transition-state theory on r²SCAN+rVV10 with RPBE's prefactor run on Ta adatom on Fe(100) (remark: this method missed its lab check on barriers; the prefactor is assumed, and may be tenfold off) finished: site-exchange rate per path with a top-layer atom, 25 °C = 0.087 s⁻¹, site-exchange rate per path with a top-layer atom, 100 °C = 40 s⁻¹, site-exchange rate per path with a top-layer atom, 250 °C = 42000 s⁻¹, site-exchange rate per path with a top-layer atom, 400 °C = 2e+06 s⁻¹
r²SCAN+rVV10 run on HfF4(100), ligand transfer F* + BCl3 → Cl* + BFCl2, which hands Cl to a top Hf atom (originally bonded to 6 F; already with 1 Cl in place of as many F), 1.52 nm² slab cell (remark: not checked against measurements) finished: most strongly bound state energy found, relative to the isolated reactants = -1.05 eV, E(separated products) − E(most strongly bound state found) = 0.98 eV
HSE06 hybrid DFT run on monoclinic HfO2 (P2_1/c, #14), H_i-Ta_Hf pair, lowest-energy configuration for each charge state (remark: not checked against measurements) finished: hydrostatic strain-induced shift in formation energy for charge state q = 0 at ΔV/V = -1.5% = -39 meV, hydrostatic strain-induced shift in formation energy for charge state q = 0 at ΔV/V = +1.5% = 44 meV, E_form(ε_biax = -2%) − E_form(ε_biax = 0), (001) plane, q = 0 = 50 meV, E_form(ε_biax = +2%) − E_form(ε_biax = 0), (001) plane, q = 0 = -36 meV, change in defect formation energy at -1% strain under uniaxial stress along [100], charge state 0 = -4 meV, change in defect formation energy at +1% strain under uniaxial stress along [100], charge state 0 = 2 meV
r²SCAN+rVV10 run on bare anatase TiO2(101), reaction AlCl3 → AlCl2* + Cl* (dissociative adsorption), 1.16 nm² cell (remark: charges from the smooth valence density) finished: net Bader charge on the gas-derived atoms with the products adsorbed = 0.38 e
HSE06 hybrid DFT run on an O vacancy with added F near the interface of amorphous HfO2 on amorphous InGaZn4O7, 0.2 Å into the amorphous HfO2 from interface 1 (remark: one site in one model; the defect moves or rebonds away from this site; a lower structure may be missing; its depth differs with its charge; not checked against measurements) finished: passivation reaction energy referenced to F2 molecules, with the Fermi level at mid-gap of amorphous InGaZn4O7 (negative = exothermic) = -1.95 eV, ΔE of the reaction defect + HF → passivated defect + 1/2 H2 at EF = midgap of amorphous InGaZn4O7 (ΔE < 0 exothermic) = 0.95 eV
HISS run on bixbyite In2O3 (Ia-3), As on O's site, net spin 1 μB at charge +2 and 0 μB at charge +1 (remark: it has rearranged away from the named sites; one charge is never the lowest (negative U); such values missed their lab check) finished: full width at half maximum of the emission band at 0 K for electron capture at charge +2 = 0.44 eV
transition-state theory with Eckart tunneling on PW6B95-D3(BJ)//ωB97X-D3(BJ) run on abstraction reaction Ru(cymene)(tmm) + CH3 -> Ru(cyclo[C(CH(CH3)2)CHCHC(CH2)CHCH])(tmm) + CH4 (gas phase), cymene: p-cymene, tmm: trimethylenemethane (remark: not checked against measurements) finished: log10(k∞/cm³ molecule⁻¹ s⁻¹) at 100 °C = -18.0, log10(k∞/cm³ molecule⁻¹ s⁻¹) at 200 °C = -17.2, log10(k∞/cm³ molecule⁻¹ s⁻¹) at 300 °C = -16.7, log10(k∞/cm³ molecule⁻¹ s⁻¹) at 400 °C = -16.2
r²SCAN on r²SCAN+rVV10 geometries run on a free-standing (010) film of 6 cation layers cut from polar orthorhombic (Pca21) HfO2, polar axis c, 2×1 cell, bare, doped with 2 Y for Hf and 1 O vacancy per 53 Å² cell, dopants in the middle layers (remark: not checked against measurements; includes the doped film's leaving its phase) finished: energy of solution of cubic bixbyite Y2O3 with formation of monoclinic HfO2 = -0.443 eV per Y
r²SCAN on HSE06 geometries run on monoclinic Ga2O3, Mg_Ga-In_Ga pair, charge 0, spin 1/2, on the Ga site with 6 O at a mean 2.00 Å and the Ga site with 6 O at a mean 2.00 Å, about C1 symmetry, nucleus: Mg with 6 O at 1.97 to 2.16 Å, part of the defect, 2.13 Å from the atom with the most spin finished: e²qQ/h for ²⁵Mg = 6.04 MHz, net spin within the atom's Voronoi cell = -0.005 electrons
RPBE on r²SCAN geometries run on ScAl3 (Pm-3m, #221), Sb_Al (remark: not checked against measurements) finished: solution energy of Sb relative to bulk Sb and bulk Al = 0.88 eV
RPBE//r²SCAN+rVV10 run on O/Cl-Ge(111) (one Cl atop every surface Ge, 14.4 O per nm²), reaction O(g) → O(surface), 1.25 nm² slab cell (remark: r2SCAN+rVV10 missed its lab check on metals; a rebuilt layer, which a real surface needn't reach) finished: integral reaction energy at this coverage, averaged from zero coverage = -4.83 eV
ωB97M-V/C-PCM//B3LYP-D4 run on the aqueous cleavage of the Mo-O bond of MoO2(OH)-OMoO2OH (a cluster model of MoO3) by F⁻, 6 further explicit waters, etchant at 1 mol/L, a path on which the metal first binds the new group (remark: this method missed its lab check; no saddle was found, so a constrained structure stands in for it; includes the metal's uptake of water; the metal may hold too few waters; forms with a further bridge, which can be much lower, were left out) finished: ΔG‡(TS2) with respect to the separated reactants for Mo–O bond scission at 25 °C = -39.9 kJ/mol
HISS run on an O vacancy with added 2 H near the interface of amorphous Al2O3 on ZnO(11-20), 0.5 Å into the amorphous Al2O3 from interface 1 (remark: one site in one model; a metastable level in HSE06; the same calculation in HSE06 missed its lab check) finished: thermodynamic charge transition level ε(+1/0) referenced to the ZnO valence band maximum = 1.49 eV
DD-PBE0 run on (N2)_i in a-InGaO (In:Ga = 1:1), averaged over sites bordering voids (remark: a learned potential made the glass; not checked against measurements; a lower hop is often missed; one hop doesn't show how mobile it is) finished: minimum energy barrier for one N2 hop to another site at charge 0 = 2.08 eV
HSE06 hybrid DFT run on ZnO, Si_Zn-Na_Zn pair, lowest-energy configuration for each charge state (remark: not checked against measurements) finished: charge-state +1 relaxation volume, Fermi level pinned to the valence band edge = 3.3 Å3, ΔV_rel (q = +1, EF = EC) = 5.9 Å3, dΔE_f/dε for (001) in-plane biaxial strain (positive in tension), q = +1, εF = 0 at the VBM = -69 meV/%, rate of change of the formation energy with uniaxial-stress tensile strain along [100], q = +1, Fermi energy at the valence band edge, lowest value over orientations = -35 meV/%, max. dE_f/dε over orientations (uniaxial stress ∥ [100], tensile ε > 0, q = +1, EF = E_VBM) = -8 meV/%
RPBE on r²SCAN geometries run on VN (P-6m2), Bi migration by the vacancy mechanism, on N's site, paired with a vacancy of N, rich limits set by the pure elements or spontaneous vacancies, ignoring other compounds (remark: the same calculation in r2SCAN missed its lab check; a structure wasn't relaxed in its final electronic state; an upper bound; diffusion in real samples may be far faster) finished: diffusion activation energy at the equilibrium vacancy concentration under V-rich conditions = 3.98 eV, diffusion activation energy at the equilibrium vacancy concentration under N-rich conditions = 5.92 eV
r²SCAN+rVV10 run on bilayer of GaSe-type GaInS2 (S-Ga-In-S from the bottom) on ZrS2 in AbC AccA stacking, stacking listed bottom to top, anions in uppercase, layers strained to a common in-plane lattice constant (remark: not checked against measurements) finished: distance from the top atomic plane of the lower layer to the bottom atomic plane of the upper layer = 3.086 Å, electrostatic potential offset between vacuum plateaus (top minus bottom) = -406.0 mV, interlayer shear mode of rigid layers = 17.1 1/cm, rigid-layer breathing mode frequency = 34.1 1/cm, Δne transferred from the lower to the upper layer = -0.89 ×10¹² cm⁻²
r²SCAN-D4//ωB97X-D3(BJ) run on gas-phase protolysis TiCpCl2F + HF → TiCpClF2 + HCl (remark: the same calculation in ωB97M-V missed its lab check on activation energies) finished: Δ‡H at 298 K (singlet PES, referenced to separated reactants) = 9.2 kJ/mol
LAK with a full core hole on r²SCAN geometries run on amorphous Ga-Zn oxide (Ga:Zn = 1:1), O atom (neighbours Ga at 1.84 Å (which has 4 O), Zn at 1.92 Å (4 O), Zn at 2.01 Å (4 O)), defect-free, quenched sample 6, 1 eV broadening, energy scale calibrated to ZnO's measured peak (remark: not checked against measurements; a learned potential made the glass) finished: O K-edge absorption cross section at the 1st of 2 peaks = 0.83 Mb, O K-edge absorption cross section at the 2nd of 2 peaks = 1.08 Mb
RPBE at r²SCAN's lattice run on 4H-SiC, F_i-Mg_Si pair, 4H polytype, charge -1, C1 but nearly Cs symmetry, local vibrational mode: the 3rd highest of 6 found about its light atoms, mostly of atoms other than the defect's F and Mg (remark: the structure changed as it relaxed; further local modes may be missing; may lie within the host's longitudinal optical band) finished: harmonic frequency = 969 1/cm
harmonic transition-state theory on RPBE//rev-vdW-DF2 run on surface reaction CH3CH2I* → C2H5* + I* over Ru(0001) at a chd coverage of 1.9 per nm², 1.59 nm² cell, chd: 1,3-cyclohexadiene (remark: any barrier to entering the layer is left out; further bonds break past the saddle) finished: log10 of the probability of reaction per impinging gas molecule at 300 °C, provided the layer does not block it = -4.5
LAK ΔSCF on r²SCAN geometries run on amorphous oxide of In and Zn in the atomic ratio 1:2, metal with a share of the trapped electrons at an O vacancy (charge 0) (remark: not checked against measurements; a learned potential made the glass; some sites may ionize in a larger cell; some sites aren't minima in HSE06; some sites include a lasting rearrangement of the glass) finished: In 3d BE shift vs. the defect-free film's In mean (average of 21 In sites) = -0.22 eV, minimum In 3d core-level binding-energy shift over 21 In sites (relative to the In mean in the defect-free film) = -0.65 eV, maximum ΔEB(In 3d) over 21 In-occupied sites, referenced to the mean for In in the defect-free film = 0.25 eV, 1σ spread of the In 3d core-level binding-energy shift over 21 sites where that atom is In = 0.28 eV, In 3d core-level shift (CLS) averaged over the 6 sites with 3 O as bonded neighbours and referenced to the mean In binding energy in the defect-free film = -0.09 eV, In 3d core-level shift (CLS) averaged over the 10 sites with 4 O as bonded neighbours and referenced to the mean In binding energy in the defect-free film = -0.20 eV
binary-encounter-Bethe (BEB) theory on Hartree-Fock orbitals with an ωB97M-V threshold run on gaseous BFI2, name: fluorodiiodoborane (remark: this method missed its lab check) finished: peak electron-impact total ionization cross section (TICS) = 12.2 Å²
r²SCAN+rVV10 on rescaled PBEsol geometries run on Pt (Fm-3m), A step (close-packed, with a square microfacet) on the (111) surface, unreconstructed, one layer high, from the vicinal (112) surface with terraces 6.4 Å wide (remark: this method missed its lab check) finished: step formation energy E_step per unit cell along the step = 386 meV, ledge energy per unit length = 138.9 meV/Å